O vacancy decorated with 2 H atoms in the interfacial region of GeO2 on Ge(001), 0.4 Å into the amorphous GeO2 from interface 1 | HISS (remark: one site in one model; the same calculation in HSE06 missed its lab check) | E(+2/0) − EV, with EV of Ge 0.13 eV
H_i in the interfacial region of Al2O3 on Ge(001), 0.9 Å into the amorphous Al2O3 from interface 1, the upper (001) face of Ge against Al2O3, bonded to 1 O at charge +1, bonded to 1 O at charge -1 | TASK (remark: one site in one model; one charge is only metastable; includes a wider rearrangement of the stack; the H stays a proton, with its electrons on the stack's own atoms; the same calculation in HSE06 missed its lab check) | E(0/-1) − EV, with EV of Ge -0.09 eV
H_i in the interfacial region of HfO2 on Ge(001), 0.1 Å into the Ge from interface 2, the lower (001) face of Ge against HfO2, bonded to 1 O at charge +1, bonded to 1 O at charge -1 | HISS (remark: one site in one model; a metastable level in HSE06; includes a wider rearrangement of the stack; the H stays a proton, with its electrons on the stack's own atoms; the same calculation in HSE06 missed its lab check) | E(0/-1) − EV, with EV of Ge 0.62 eV
interstitial H near the interface of SiO2 on Ge(001), 2.4 Å into the amorphous SiO2 from interface 2, bonded to 1 O at charge +1, bonded to 1 H at charge -1 | DFT-HSE06 (remark: one site in one model; one charge is only metastable; the defect moves or rebonds away from this site; its depth differs with its charge; this method missed its lab check) | E(+1/0) − EV, with EV of Ge 0.93 eV | depth of the (+1/0) transition level below the Ge conduction band edge -0.26 eV | thermodynamic charge-state transition energy (+1/0) measured from the valence band top of amorphous SiO2 4.62 eV | CTL (+1/0) depth below the a-SiO2 CBM 2.85 eV